DFT results

| Crystal | Space group | System | Functional | Remark | Extrinsic diffusion activation energy (fixed vacancy concentration) [eV] |
|---|---|---|---|---|---|
| TaB2 | P6/mmm | Be migration by the vacancy mechanism, on Ta's site, paired with a vacancy of Ta | optB86b-vdW on r2SCAN geometries | the same calculation in r2SCAN missed its lab check | 4.73 |
| niobium trialuminide | I4/mmm | vacancy-assisted Be migration, substitutional on the Al site, paired with V_Al | RPBE on r2SCAN geometries | the same calculation in r2SCAN missed its lab check | 1.24 |